Crystal & Space group & Case & Method & Result & experiment \\
\hline
Li$_2$CaGeSe$_4$ & I-42m & neutral vacant selenium site, Se-rich & r²SCAN & E$_f$ 1.90 eV & - \\
SrMg$_8$Hg$_{16}$Cd$_7$S$_{32}$ & I-42m & - & HSEsol & average volume per atom 24.4 A^3/atom & - \\
BiScO$_4$ & P2/c & - & HSE06 & average volume per atom 12.5 A^3/atom & - \\
Ag$_2$SnTeSe$_2$ & Cmc2$_1$ & - & r2SCAN+rVV10 & ΔH$_f$ -0.20 eV atom⁻¹ & - \\
Ba$_2$Pd$_5$Au$_{12}$ & R-3m & compare: mixture & RPBE & volume calculated with the RPBE functional 20.71 A^3/atom; RPBE formation energy -0.347 eV atom⁻¹ & - \\
ZrAl$_4$C$_4$ & P-3m1 & - & r²SCAN & ΔH$_f$ -0.39 eV atom⁻¹ & - \\
(0001)-oriented Rb$_2$ZrV$_2$O$_8$ surface & P-3 & - & r2SCAN+U & E$_{vac}$ − E$_{VBM}$ 5.80 eV & - \\
bismuth copper selenium oxide & P4/nmm & - & HSE06 & theoretical E$_{gap}$ 1.13 eV & band gap 0.82 eV (ZrSiCuAs type) \\
beta-hafnium molybdate & - & - & r2SCAN+rVV10 & ρ 5.91 g/cm³; formation energy with respect to competing phases -4 meV atom⁻¹; cohesive energy of the solid 6.35 eV atom⁻¹ & - \\
Na2GeS3 & P21/c & - & r²SCAN & ΔH$_f$ -1.00 eV atom⁻¹ & - \\
Rh7Te10 & P-1 & - & r2SCAN+rVV10 & ρ 8.74 g/cm³; formation energy with respect to competing phases 8 meV atom⁻¹; cohesive energy of the solid 4.31 eV atom⁻¹; DOS(E$_F$) 0.45 per eV per atom & - \\
titanium orthosilicate & F-43m & neutral vacant oxygen site & HSE06 & vacancy-induced change in total magnetic moment 0.00 Bohr magnetons & - \\